Task: estimate the r2SCAN+rVV10 result for a (001)-oriented surface of Ba8 Bi4 F2 O1 (I4/mmm) (Ba-terminated, with Bi beneath, from the bulk band edges).
Answer: EA 2.28 eV

Task: estimate the r2SCAN with HSE06 band edges result for an oxygen interstitial in Ge1 Hf3 O8 (P-43m) (at the allowed chemical potentials that minimize its formation energy) (remark: further charges may be stable).
Answer: ΔE_f(q = +1) with the Fermi energy at the VBM 2.50 eV, ΔE_f(q = 0) with the Fermi energy at the VBM 3.52 eV, ΔE_f(q = -1) with the Fermi energy at the VBM 6.29 eV and ΔE_f(q = -2) with the Fermi energy at the VBM 8.76 eV